[DFT-r2SCAN] FeBiTe (#14) (remark: doubtful: the cells may differ in a second way, such as a distortion that only some of them made, so their differences needn't come from the stated change): lowest optical phonon at the zone centre (negative if imaginary) = 66.37 cm⁻¹